Calculated properties

compound; symmetry; system; theory; theoretical largest energy gap near the Fermi level [eV]; theoretical E_LUMO − E_HOMO [eV]; net spin magnetization integrated over the cell [μB]; maximum spin magnetic moment on a single atom [μB]
Ba2TlNbO6; R-3; Na_Ba center, sublattice concentration 1/8; hybrid DFT (HSE06); 3.260; 0.000; 1; 0.084